Calculated properties

r²SCAN+rVV10 predicts that MoO2Cl2 adsorbed on a full inhibitor layer of 3-hexyne (bound by hexyne + H* → C6H11*; 2.8 per nm²) on wurtzite CoO(0001) with 5.7 bridging OH per nm² (a model of cobalt's native oxide) (1.40 nm² cell) (remark: not checked against measurements) has an energy of molecular adsorption, with negative values meaning bound of -0.49 eV.
optB88-vdW//r²SCAN+rVV10 gives bis(ethylbenzene)molybdenum adsorbed on a full inhibitor layer of butylphosphonic acid (bound by BuPO3H2 → PC4H10O3* + ½ H2; 5.9 per nm²), less one molecule per cell, on clean Mo(110) surface (supercell area of 1.54 nm²) (remark: not checked against measurements; the reference layer relaxed to a lower form) an energy of molecular adsorption, with negative values meaning bound of -0.84 eV.
rev-vdW-DF2//r²SCAN+rVV10 gives H2 adsorbed on amorphous SiO2 with 4.1 OH per nm², carrying the product of O-H* + Mo(MeCp)(CO)2(NO) → O-Mo(CO)2(NO)* + MeCpH (supercell area of 1.45 nm²) (remark: not checked against measurements; one patch of a glass that a learned potential made; the slab has a lower form) an energy of molecular adsorption, with negative values meaning bound of -0.26 eV.
rev-vdW-DF2//r²SCAN+rVV10 gives bis(hexafluoroacetylacetonato)copper adsorbed on amorphous Si3N4 with 4.3 NH2 and 4.3 NH per nm² (2.33 nm² cell) (remark: not checked against measurements; a lower, reacted state exists; one patch of a glass that a learned potential made; the slab has a lower form) an energy of molecular adsorption, with negative values meaning bound of -1.35 eV.
ωB97M-V//r²SCAN+rVV10 gives ZrCl4 adsorbed on a full inhibitor layer of (dimethylamino)trimethylsilane (bound by SiMe3(NMe2) + H* → SiC3H9* + C2H7N; 2.5 per nm²), less one molecule per cell, on amorphous HfO2 surface with an OH density of 6.7 nm⁻² (supercell area of 1.19 nm²) (remark: not checked against measurements; one patch of a glass that a learned potential made) an energy of molecular adsorption, with negative values meaning bound of -2.44 eV.
rev-vdW-DF2//r²SCAN+rVV10 gives (1-ethyl-1,4-cyclohexadiene)(ethylbenzene)ruthenium adsorbed on a full inhibitor layer of 3-hexyne (bound by hexyne → C6H9* + ½ H2; 2.7 per nm²) on clean Cu(111) surface (supercell area of 1.48 nm²) (remark: not checked against measurements) an energy of molecular adsorption, with negative values meaning bound of -0.61 eV.
optB88-vdW//r²SCAN+rVV10 gives Mo(CO)6 adsorbed on a full inhibitor layer of N,N-dimethylaniline (bound by PhNMe2 → C8H10N* + ½ H2; 2.2 per nm²) on bare TiN(100) (1.78 nm² cell) (remark: not checked against measurements) an energy of molecular adsorption, with negative values meaning bound of -0.60 eV.
optB88-vdW//r²SCAN+rVV10 predicts that H2 adsorbed on a full inhibitor layer of aniline (bound by aniline → C6H6N* + ½ H2; 2.7 per nm²) on clean W(110) surface (supercell area of 1.48 nm²) (remark: r2SCAN+rVV10 missed its lab check on layers' densities and losses) has an energy of molecular adsorption, with negative values meaning bound of -0.09 eV.
optB88-vdW//r²SCAN+rVV10 gives bis(acetylacetonato)dicarbonylruthenium adsorbed on Si(100)-(2×1), with one H on each dimer atom (2.36 nm² cell) (remark: not checked against measurements) an energy of molecular adsorption, with negative values meaning bound of -0.78 eV.
optB88-vdW//r²SCAN+rVV10 gives tris(acetylacetonato)ruthenium adsorbed on a full inhibitor layer of aniline (bound by aniline → C6H6N* + ½ H2; 1.9 per nm²), less one molecule per cell, on clean Ru(0001) surface (supercell area of 1.57 nm²) (remark: not checked against measurements) an energy of molecular adsorption, with negative values meaning bound of -2.72 eV.
rev-vdW-DF2//r²SCAN+rVV10 gives H2O adsorbed on a full inhibitor layer of trimethoxy(propyl)silane (bound by Si(nPr)(OMe)3 → SiC6H15O3* + ½ H2; 1.8 per nm²) on clean Pt(111) surface (supercell area of 1.67 nm²) (remark: r2SCAN+rVV10 missed its lab check on layers' densities and losses) an energy of molecular adsorption, with negative values meaning bound of -0.47 eV.
optB88-vdW//r²SCAN+rVV10 predicts that (cyclopentadienyl)tris(dimethylamido)hafnium adsorbed on amorphous InGaZnO4 surface with an OH density of 6.9 nm⁻² (supercell area of 1.16 nm²) (remark: not checked against measurements; one patch of a glass that a learned potential made; the slab has a lower form) has an energy of molecular adsorption, with negative values meaning bound of -2.57 eV.
ωB97M-V//r²SCAN+rVV10 predicts that H2 adsorbed on amorphous Ta2O5 with 4.7 OH/nm² after ruthenocene reacts as O-H* + RuCp2 → O-Ru(C5H5)* + CpH (supercell area of 1.27 nm²) (remark: not checked against measurements; a bond of the adsorbed molecule is much longer than in the gas; one patch of a glass that a learned potential made; the reference surface relaxed to a lower form; the slab has a lower form) has an energy of molecular adsorption, with negative values meaning bound of -0.55 eV.
r²SCAN+rVV10 predicts that HfCl4 adsorbed on a full inhibitor layer of butanethiol (bound by BuSH → C4H9S* + H*; 3.6 per nm²), less one molecule per cell, on clean CoSi2(111) terminated by a Si-Co-Si trilayer (supercell area of 1.10 nm²) (remark: not checked against measurements) has an energy of molecular adsorption, with negative values meaning bound of -0.65 eV.
optB88-vdW//r²SCAN+rVV10 predicts that Mo(CO)6 adsorbed on a full inhibitor layer of octylphosphonic acid (bound by OctPO3H2 → OctPO3H2*; 4.5 per nm²) on amorphous Al2O3 with 7.2 OH per nm² (1.11 nm² cell) (remark: not checked against measurements; one patch of a glass that a learned potential made; the reference layer relaxed to a lower form; the slab has a lower form) has an energy of molecular adsorption, with negative values meaning bound of -0.68 eV.
rev-vdW-DF2//r²SCAN+rVV10 predicts that (cyclopentadienyl)trimethoxohafnium adsorbed on bare C54-TiSi2(001) (1.57 nm² cell) (remark: not checked against measurements; the slab has a lower form) has an energy of molecular adsorption, with negative values meaning bound of -3.27 eV.